compound	system	functional	remark	result
C on Ga's site with added H near the interface of Si3N4 on the polar faces of GaN	3.7 Å deep in GaN, interface 1, Ga-face (0001) GaN/Si$_3$N$_4$	HISS	one site in one model; the passivant doesn't stay bonded at the defect; the same calculation in HSE06 missed its lab check	thermodynamic charge transition level ε(+2/0) referenced to the GaN valence band maximum 2.37 eV
O vacancy with 2 H atoms added near the interface between HfO$_2$ and GaN(0001)	0.8 Å into amorphous HfO$_2$ from interface 1 (Ga face, (0001), of GaN)	r²SCAN	one site in one model; a metastable level in HSE06; the passivant doesn't stay bonded at the defect; includes a wider rearrangement of the stack; the same calculation in HSE06 missed its lab check	thermodynamic charge transition level ε(+4/+3) referenced to the GaN valence band maximum 0.91 eV; thermodynamic charge transition level ε(+1/0) referenced to the GaN valence band maximum 0.01 eV
nitrogen-vacancy–sulfur complex near the interface of SiO$_2$-capped polar GaN	1.3 Å deep in GaN, interface 1, Ga-face (0001) GaN/SiO$_2$	TASK	one site in one model; the same calculation in HSE06 missed its lab check	thermodynamic charge transition level ε(0/-1) referenced to the GaN valence band maximum 2.93 eV
interstitial H near the interface of Al2SiO5 on GaN(0001)	1.8 Å into the GaN from interface 1, the Ga face, (0001), of GaN against Al2SiO5, bonded to 1 N at charge +1, bonded to 1 Ga at charge -1	HISS	one site in one model; a metastable level in HSE06; the H stays a proton, with its electrons on the stack's own atoms; its depth differs with its charge; the same calculation in HSE06 missed its lab check	thermodynamic charge transition level ε(0/-1) referenced to the GaN valence band maximum 2.50 eV